Computed values

Formula & Space group & Method & Small-sphere absorption in water over the 400–700 nm range [μm²/μm³] & Small-sphere absorption in water over the 700–1350 nm range [μm²/μm³] \\
\hline
MgZrAuZn & F-43m & DFT-r2SCAN & 19 & 5.4 \\